DFT results

## tetragonal dicobalt nitride in P4/mmm, (101) surface plane
DFT (r2SCAN) results
surface energy: 1.50 J/m²

## Y7Pt3 in P63mc, (10-11) surface
DFT (r2SCAN) results
surface energy: 1.11 J/m²

## Hf2CuSi4 in Cmcm, (041) surface
DFT (r2SCAN) results
surface energy: 1.78 J/m²

## tetragonal ordered CdTe₀.₂S₀.₈ in I-4m2, (101) surface plane
DFT (r2SCAN) results
remark: may be polar
surface energy: 0.46 J/m²

## Ruddlesden-Popper Sr₃Fe₂O₆ in I4/mmm, (101) surface plane
r2SCAN+U results
surface energy: 0.91 J/m²

## CsHgSbSe3 in Cmc21, (110) surface
DFT (r2SCAN) results
surface energy: 0.16 J/m²

## NaTl-type LiIn, (311) surface plane
DFT (PBEsol) results
surface energy: 0.71 J/m²

## monoclinic TlGa₁₅Ge₈S₈ in C2, (100) surface plane
DFT (r2SCAN) results
surface energy: 0.69 J/m²

## cubic PmAu₅ in F-43m, (100) surface plane
DFT (r2SCAN) results
surface energy: 0.90 J/m²

## WPd7 in I4/mmm, (001) surface
DFT (PBEsol) results
surface energy: 1.76 J/m²

## orthorhombic Ga₁₆Al₁₆As₃₁N in Fmm2, (112) surface plane
DFT (r2SCAN) results
surface energy: 0.77 J/m²

## Mn2Sc2O7 in Fd-3m, (211) surface
DFT (r2SCAN) results
surface energy: 2.00 J/m²